Computed values

* Ga7P5Sb2 in Cm, Zn substituting for Ga (site 3 of 7), 1 in 21: hybrid DFT (HSE06) calculated occupied-unoccupied gap 0.000 eV
* orthorhombic NiSnSb in Pmn2₁, cobalt on the nickel site, site fraction 1/8: r2SCAN+SOC N(E) within ~0.4 eV of E_F 0.381 states/eV per atom
* K3NbO2S2 in Fmm2: MACE-MPA-0 (machine-learned potential) average volume per atom 27.6 A^3/atom
* monoclinic CdSn₅Te₆ in C2/m, bismuth on the tin site (site 1 of 3), site fraction 1/15: DFT (r2SCAN) (remark: doubtful) energy of substitution 0.37 eV
* rhombohedral SrCaNiZn (112̄0) in R3m, thickness t = 4.2 Å: DFT (PBEsol) N(E) within ~0.2 eV of E_F 0.435 states/eV per atom
* tetragonal HoPd₂Si₂ in I4/mmm: hybrid DFT (HSE06) N(E) within ~0.2 eV of E_F 0.383 states/eV per atom, spin polarization ratio near the Fermi energy -6.27 %, largest on-site spin moment 4.039 μB [experiment: ordered moment 7.7 μB (for Ho)]
* monoclinic Ru₄Ag₂Cu₅Ni in Cm: PET-OMat-S (machine-learned potential) average volume per atom 13.7 A^3/atom
* orthorhombic Pt₅Sn in Cmmm, neutral platinum vacancy (site 1 of 3), 36-atom cell, Sn-rich growth conditions: DFT (PBEsol) formation enthalpy -0.12 eV
* orthorhombic InBi in Pmmn: r2SCAN-L N(E) within ~0.2 eV of E_F 0.460 states/eV per atom, ⟨v_F⟩ 10.26 10⁵ m/s
* Hf₃S₂SeTe₃, neutral sulfur vacancy in a sheet, 36-atom simulation cell, with respect to the elemental phases: DFT (LDA) (remark: doubtful: it includes the strain energy of another functional's geometry) formation enthalpy 3.84 eV
* tetragonal Rh₈Pd in I4/mmm, neutral interstitial boron atom, 27-atom cell, Rh-rich growth conditions: r2SCAN-L (remark: doubtful: it includes the strain energy of another functional's geometry) formation enthalpy 0.27 eV
* rhombohedral ordered In₀.₂₅Ga₀.₇₅S in R3m: HSE06+D3(BJ) calculated maximum bandgap in the neighbourhood of the Fermi energy 2.087 eV, calculated occupied-unoccupied gap 2.087 eV
* monoclinic YO₂ (010) in C2/m, thickness t = 7.4 Å: HISS (remark: doubtful: it includes the strain energy of another functional's geometry) surface energy per unit area 1.48 J/m²
* tetragonal Sr₄YSe₅ in I4/m, tellurium on the selenium site (next to 4 Sr and 2 Y), site fraction 1/15: MS-PBEl (remark: doubtful: it includes the strain energy of another functional's geometry) energy of substitution 0.80 eV
* orthorhombic MnSbSe₂Br (001) in Pnma, thickness t = 12.7 Å: DFT (PBEsol) (remark: not the ground state; doubtful: the gap is so narrow that the bands may be crossed or inverted) calculated E_g 0.02 eV
* cubic AgAl (001) in Fd3̄m, thickness t = 6.0 Å: DFT (PBEsol) (remark: doubtful) N(E) within ~0.2 eV of E_F 0.343 states/eV per atom
* rhombohedral CdHg₃Se₃S in R3m: mBEEF average volume per atom 28.7 A^3/atom
* Pd7Cu4In in P-1, neutral Pd vacancy (site 3 of 4), 24-atom cell: HSEsol N(E) within ~0.4 eV of E_F 0.270 states/eV per atom
* hexagonal LaPt₂Zn₃ in P6/mmm: DFT (r2SCAN) cell parameter a 5.465 Å, cell length c 4.205 Å
* tetragonal FeWO₄Cl in P4/nmm, freestanding sheet, 2-layer: rVV10 (remark: not the ground state) effective mass of electrons 1.36 m₀
* Mg₃Ga, (111)-oriented film, thickness of about 12 Å, with substitution of the outermost Ga by Sn: DFT (PBEsol) work function φ 3.74 eV
* Sr2CaZn9 in C2/m: SevenNet-l3i5 (machine-learned potential) (remark: without LO-TO splitting) ω_max(Γ) 170 cm^-1
* rhombohedral Mg₃Rh₃In in R3̄m: hybrid DFT (HSE06) elastic constant C33 175.7 GPa, elastic constant C44 65.24 GPa, Poisson's ratio (Voigt–Reuss–Hill average) 0.261
* orthorhombic perovskite BaTiO₃, arsenic on the oxygen site (next to 2 Ti), site fraction 1/24: PBEsol+SOC (remark: doubtful: the moment doesn't fit the electron count, so bands are partly filled on this k-mesh) net magnetic moment of the simulation cell (spin only) 0.786 μB, largest on-site spin moment 0.256 μB, largest absolute orbital contribution to an atom's magnetic moment 0.010 μB